Ge(110) slab with H atoms on the remaining surface sites, gain peak (mostly the antisymmetric stretch of H bonded to B and Ge) in the infrared difference spectrum (after less before, reacting groups only, field normal to the surface, 20 cm-1 line width) of the step B2H6(g) → BH3* + BH3(g) (at two bonded surface atoms (bare Ge and bare Ge)), 1.4 nm² cell
functional: r²SCAN+rVV10
remark: not checked against measurements; the product may have lower forms
IR intensity gain per cell, expressed as a single line of equal peak height: 26 km/mol